| formula | symmetry | case | method | remark | result |
|---|---|---|---|---|---|
| Cu4Lu3Ge4 | Immm | r2SCAN-relaxed structure, a < b < c | r2SCAN+SOC | - | product ρλ of resistivity and mean free path (constant mean free path, along a) 21.6 ×10⁻¹⁶ Ω m²; product ρλ of resistivity and mean free path (constant mean free path, along b) 31.2 ×10⁻¹⁶ Ω m²; product ρλ of resistivity and mean free path (constant mean free path, along c) 45.0 ×10⁻¹⁶ Ω m²; product ρλ of resistivity and mean free path (constant mean free path, from the conductivity's mean over directions) 29.9 ×10⁻¹⁶ Ω m² |
| NiMgGe | Pnma | r2SCAN-relaxed structure, b < a < c | LAK | - | product ρλ of resistivity and mean free path (constant mean free path, along a) 21.3 ×10⁻¹⁶ Ω m²; product ρλ of resistivity and mean free path (constant mean free path, along b) 10.1 ×10⁻¹⁶ Ω m²; product ρλ of resistivity and mean free path (constant mean free path, along c) 15.5 ×10⁻¹⁶ Ω m²; product ρλ of resistivity and mean free path (constant mean free path, from the conductivity's mean over directions) 14.3 ×10⁻¹⁶ Ω m² |
| IrSn4 | Ccce | r2SCAN structure, axes c < a < b | HSE06 | - | product ρλ of resistivity and mean free path (constant mean free path, along a) 17.8 ×10⁻¹⁶ Ω m²; product ρλ of resistivity and mean free path (constant mean free path, along b) 24.8 ×10⁻¹⁶ Ω m²; product ρλ of resistivity and mean free path (constant mean free path, along c) 18.5 ×10⁻¹⁶ Ω m²; product ρλ of resistivity and mean free path (constant mean free path, from the conductivity's mean over directions) 19.9 ×10⁻¹⁶ Ω m² |
| B33 NiHf | - | structure optimized with r2SCAN, axes chosen so that b > c > a | PBEsol | - | product ρλ of resistivity and mean free path (constant mean free path, along a) 12.1 ×10⁻¹⁶ Ω m²; product ρλ of resistivity and mean free path (constant mean free path, along b) 13.8 ×10⁻¹⁶ Ω m²; product ρλ of resistivity and mean free path (constant mean free path, along c) 17.1 ×10⁻¹⁶ Ω m²; product ρλ of resistivity and mean free path (constant mean free path, from the conductivity's mean over directions) 14.0 ×10⁻¹⁶ Ω m² |
| beta1-Cu3Al | Fm-3m | r2SCAN structure | LAK | the lattice has imaginary phonons at 295 K in one or more functionals | product ρλ of resistivity and mean free path (constant mean free path) 7.19 ×10⁻¹⁶ Ω m² |
| FeTi | Pm-3m | after r2SCAN structural relaxation | PBEsol | - | product ρλ of resistivity and mean free path (constant mean free path) 20.4 ×10⁻¹⁶ Ω m² |
| LaCuPb | P63/mmc | r2SCAN structure | PBEsol | - | product ρλ of resistivity and mean free path (constant mean free path, along a) 41.3 ×10⁻¹⁶ Ω m²; product ρλ of resistivity and mean free path (constant mean free path, along c) 72.8 ×10⁻¹⁶ Ω m²; product ρλ of resistivity and mean free path (constant mean free path, from the conductivity's mean over directions) 48.3 ×10⁻¹⁶ Ω m² |
| theta-dinickel silicide | P6_3/mmc | after r2SCAN structural relaxation | PBEsol | the lattice has imaginary phonons at 295 K in one or more functionals | product ρλ of resistivity and mean free path (constant mean free path, along a) 7.37 ×10⁻¹⁶ Ω m²; product ρλ of resistivity and mean free path (constant mean free path, along c) 9.89 ×10⁻¹⁶ Ω m²; product ρλ of resistivity and mean free path (constant mean free path, from the conductivity's mean over directions) 8.05 ×10⁻¹⁶ Ω m² |
| CdCaGe | P-62m | after r2SCAN structural relaxation | PBEsol | - | product ρλ of resistivity and mean free path (constant mean free path, along a) 118 ×10⁻¹⁶ Ω m²; product ρλ of resistivity and mean free path (constant mean free path, along c) 88.5 ×10⁻¹⁶ Ω m²; product ρλ of resistivity and mean free path (constant mean free path, from the conductivity's mean over directions) 106 ×10⁻¹⁶ Ω m² |
| L12 Rh3Nb | - | after r2SCAN structural relaxation | LAK | - | product ρλ of resistivity and mean free path (constant mean free path) 9.53 ×10⁻¹⁶ Ω m² |
| CuNi2Ti | Pmmn | structure optimized with r2SCAN, axes chosen so that b > c > a | HSE06 | - | product ρλ of resistivity and mean free path (constant mean free path, along a) 9.59 ×10⁻¹⁶ Ω m²; product ρλ of resistivity and mean free path (constant mean free path, along b) 9.57 ×10⁻¹⁶ Ω m²; product ρλ of resistivity and mean free path (constant mean free path, along c) 23.4 ×10⁻¹⁶ Ω m²; product ρλ of resistivity and mean free path (constant mean free path, from the conductivity's mean over directions) 11.9 ×10⁻¹⁶ Ω m² |
| NaAlGe | P4/nmm | r2SCAN structure | PBEsol | - | product ρλ of resistivity and mean free path (constant mean free path, along a) 42.3 ×10⁻¹⁶ Ω m²; product ρλ of resistivity and mean free path (constant mean free path, along c) 646 ×10⁻¹⁶ Ω m²; product ρλ of resistivity and mean free path (constant mean free path, from the conductivity's mean over directions) 61.4 ×10⁻¹⁶ Ω m² |